When a C atom (in C6H18HfN3; bonded to 3 H and N; one of 6 alike) of the adsorbed product of the step O-H* + HfCp(NMe2)3 → O-Hf(NMe2)3* + CpH on hydroxylated monoclinic HfO2(-111) surface (2.3 terminal OH/nm², 2.3 bridging OH/nm²) (θ = 0.76 nm⁻²) is calculated with r2SCAN ΔSCF on r2SCAN+rVV10 geometries (remark: not checked against measurements; the product may have lower forms), the C 1s core-level shift (CLS) from the C site with 3 H and one N as bonded neighbors in gas-phase Hf(C5H5)(NMe2)3 is -0.03 eV, the ΔBE_initial(C 1s) vs. C bonded to 3 H and N in HfCp(NMe2)3(g) is 0.69 eV and the C 1s binding energy shift due to final-state effects (reference: C attached to 3 H and one N in an isolated CpHf(NMe2)3 molecule) is -0.72 eV.